dicobalt silicide (Co2Si) in P63/mmc was studied in DFT (PBEsol), where its DOS near EF (about ±0.2 eV) equals 0.893 states/eV per atom.
TiGa2 in Cmmm was studied in AM05, where its DOS near EF (about ±0.2 eV) equals 0.397 states/eV per atom.